DFT results

We ran HSE06 (relaxed in HSE06) on amorphous indium silicon oxide (In:Si = 14:1 in atomic ratio) with interstitial hydrogen (average over sites) (remark: a learned potential made the glass; not checked against measurements; some of its traps are shallow in r2SCAN, and may ionise in a larger cell) and found that its energy as a hydroxyl beside two trapped electrons less that as a hydride (charge -1) is -0.47 eV. When amorphous aluminum tin zinc oxide (Al:Sn:Zn = 1:2:4 in atomic ratio) with interstitial hydrogen (average over sites) is calculated with DD-PBE0 (remark: a learned potential made the glass; not checked against measurements; some of its traps are shallow in r2SCAN, and may ionise in a larger cell), the energy as a hydroxyl beside two trapped electrons less that as a hydride (charge -1) is -0.74 eV. We ran HSE06 (relaxed in HSE06) on amorphous indium hafnium oxide (In:Hf = 5:1 in atomic ratio) with interstitial hydrogen (average over sites) (remark: a learned potential made the glass; not checked against measurements; some of its traps are shallow in r2SCAN, and may ionise in a larger cell) and found that its energy as a hydroxyl beside two trapped electrons less that as a hydride (charge -1) is -0.47 eV.